Calculated properties

Bi2CoRuO8 in Cmmm by r2SCAN+U → largest local spin moment inside an integration sphere 2.51 μB